First-principles data

Crystal; Symmetry; Method; Result
Sc2O2S; P63/mmc; r2SCAN; "K/G 2.01; longitudinal speed of sound 8.14 km/s; sound velocity vT (shear mode) 4.45 km/s; average elastic wave velocity vm 4.96 km/s; TD 620 K; minimum lattice thermal conductivity 1.7 W/mK"
Zn2NiSbO6; P21/m; r²SCAN+U; "first-neighbor distance r(Ni–O) 1.89 Å; first-neighbor distance r(Sb–O) 1.94 Å; first-neighbor distance r(Zn–O) 1.97 Å"
La3CoGa3; C2/m; r2SCAN; "La 5d partial density of states at the Fermi level per eV per La atom 0.67; La 4f partial density of states at the Fermi level per eV per La atom 0.074; Co 3d partial density of states at the Fermi level per eV per Co atom 0.42; Ga 4s partial density of states at the Fermi level per eV per Ga atom 0.023; Ga 4p partial density of states at the Fermi level per eV per Ga atom 0.35"
FrNaSO4; P21/m; r2SCAN; electron effective mass 0.46 mₑ